DFT results

Within HSE06-D3(BJ)//r2SCAN+rVV10, the reaction La-O-H* + ZrCl4 → La-O-ZrCl3* + HCl (next cycle's ligand exchange; following O-H* + LaCp3 → O-La(C5H5)2* + CpH and then O-La(C5H5)2* + H2O → O-La(C5H5)(OH)* + CpH and then O-La(C5H5)(OH)* + H2O → O-La(OH)2* + CpH; the grafted La is bonded to two O and two OH of the surface) on low-cristobalite SiO2(101) carrying 4.9 single (Q³) SiOH groups per 100 Å² (calculated in a cell of 1.63 square nanometers) (remark: the starting surface has a lower form) is found to have a theoretical energy gap of the unreacted thin slab including surface states of 6.73 eV, an ε_HOMO of the starting slab relative to the vacuum level of -7.95 eV, an E_LUMO − E_vac of the slab before reaction of -1.23 eV, a theoretical energy gap of the reacted thin slab including surface states once any gaseous product has left of 6.05 eV, an E_HOMO (slab, vs. vacuum, after reaction, any gas product removed) of -8.52 eV and a lowest unoccupied eigenvalue of the final-state slab (E_vac = 0, any gas-phase product removed) of -2.47 eV. Within HSE06-D3(BJ)//r2SCAN+rVV10, the etch step PF3(g) → F (on 1 In) + PF2 (on 1 As) (PF3 breaking its P-F bond) on bare InAs(110) slab (computational cell spanning 1.57 nm² in the surface plane) (remark: its k-points omit Γ, so the gap may be too wide) is found to have a theoretical E_gap (thin slab, incl. surface states, before reaction) of 1.99 eV, a position of the slab's highest filled level prior to reaction, with the vacuum level set to zero of -5.54 eV, a vacuum-aligned LUMO level of the starting slab of -3.55 eV and a theoretical thin-slab band gap including surface states with the products adsorbed of 2.01 eV. The etch step (*Si)(*SiF)2SiF + Cl2(g) → (*Si)(*SiF)SiClF + *SiClF (Cl2 breaking the Si-Si chain bond) on (110) surface of silicon with every outermost atom terminated by a single fluorine atom (computational cell spanning 1.25 nm² in the surface plane) was studied in r2SCAN+rVV10 (remark: its k-points omit Γ, so the gap may be too wide), where its theoretical E_gap (thin slab, incl. surface states, before reaction) equals 2.00 eV and its theoretical thin-slab E_gap incl. surface states after reaction and desorption of any volatile product equals 1.99 eV. The reaction N-H* + Ta(OEt)5 → N-Ta(OEt)4* + EtOH (first ligand exchange) on β-Si3N4(0001) with 6.0 NH2 and 6.0 NH per nm² (1.50 nm² cell) was studied in HSE06-D3(BJ)//r2SCAN+rVV10, where its theoretical energy gap of the unreacted thin slab including surface states equals 4.14 eV, its ε_HOMO of the starting slab relative to the vacuum level equals -4.87 eV, its E_LUMO − E_vac of the slab before reaction equals -0.73 eV, its theoretical thin-slab band gap including surface states at the transition state equals 4.00 eV, its theoretical energy gap of the reacted thin slab including surface states once any gaseous product has left equals 4.18 eV and its E_HOMO (slab, vs. vacuum, after reaction, any gas product removed) equals -4.95 eV. Within HSE06-D3(BJ)//r2SCAN+rVV10, the reaction O-H* + WCl6 → O-WCl5* + HCl (first ligand exchange) on hydroxylated α-Al2O3(0001) with 15.3 bridging OH per nm² (calculated in a cell of 1.37 square nanometers) (remark: the saddle covers only a later part of the step) is found to have a theoretical thin-slab band gap including surface states at the transition state of 2.51 eV. The reaction O-H* + AlBr3 → O-AlBr2* + HBr (first ligand exchange) on hydroxylated m-HfO2(-111) with 2.3 terminal and 2.3 bridging OH per nm² (calculated in a cell of 1.31 square nanometers) was studied in HSE06-D3(BJ)//r2SCAN+rVV10, where its theoretical energy gap of the unreacted thin slab including surface states equals 5.93 eV, its ε_HOMO of the starting slab relative to the vacuum level equals -7.75 eV and its E_LUMO − E_vac of the slab before reaction equals -1.82 eV. The etch step NF3(g) → F (on 1 Si) + NF2 (on 1 Ge) (NF3 breaking its N-F bond) on bare Si0.5Ge0.5(100) with buckled dimers (p(2×2)) (computational cell spanning 1.22 nm² in the surface plane) was studied in HSE06-D3(BJ)//r2SCAN+rVV10 (remark: its k-points omit Γ, so the gap may be too wide; one random arrangement of the alloy), where its theoretical E_gap (thin slab, incl. surface states, before reaction) equals 0.92 eV, its position of the slab's highest filled level prior to reaction, with the vacuum level set to zero equals -5.42 eV, its vacuum-aligned LUMO level of the starting slab equals -4.51 eV, its theoretical band gap of the thin slab at the transition state, including surface states equals 0.94 eV and its theoretical thin-slab band gap including surface states with the products adsorbed equals 0.80 eV. Within HSE06-D3(BJ)//r2SCAN+rVV10, the etch step *GaF + *NH + HF(g) + H2O(g) → *GaF-F + *NH-H + H2O(g) (HF splitting its H-F bond over GaF and NH, with H2O as the proton's relay) on (10-10) face of GaN with one F adsorbed on each topmost Ga site and one H on each topmost N site (computational cell spanning 0.99 nm² in the surface plane) is found to have a theoretical E_gap (thin slab, incl. surface states, before reaction) of 3.86 eV, a position of the slab's highest filled level prior to reaction, with the vacuum level set to zero of -8.71 eV, a vacuum-aligned LUMO level of the starting slab of -4.86 eV, a theoretical thin-slab E_gap incl. surface states after reaction and desorption of any volatile product of 3.86 eV, a highest occupied eigenvalue of the reacted slab, referenced to the vacuum level, with no gas-phase products present of -9.00 eV and a lowest unoccupied eigenvalue of the reacted slab, referenced to the vacuum level, with no gas-phase products present of -5.13 eV.